the gas-phase dissociative ionization e⁻ + PtCp(OH) → PtCp⁺ + OH + 2 e⁻ by r2SCAN-D4//ωB97X-D3(BJ) (remark: not checked against measurements; a ground state's spin is unsure) → thermochemical threshold energy at 0 K 11.06 eV
cubic LiRhIn$_2$ (Fm$\bar{3}$m) by RPBE (remark: not checked against measurements) → Fermi surface area summed over both spins 31.3 Å⁻², mean Fermi velocity 8.97 ×10⁵ m/s, density of states at the Fermi level 0.397 states/(eV atom)
cleavage of iodine from surface-bound SiClI$_2$, with SiClI and I both staying adsorbed, on NiSi$_2$(111) terminated by silicon by optB88-vdW//rev-vdW-DF2 (remark: the same calculation in rev-vdW-DF2 missed its lab check) → activation barrier from the adsorbed reactant 0.51 eV
extra Mg atom in hydrogenated amorphous silicon carbide (SiC:H) with 42% H, defect charge +1, E$_F$ at mid-gap, mean over cells (lowest-energy site in each) by PBEsol on r2SCAN geometries (remark: not checked against measurements; the glass is a bond-switching model; charge or spin leaves the guest in some cells) → solution energy (against bulk Mg) 1.94 eV, solution energy (against a free Mg atom) 0.22 eV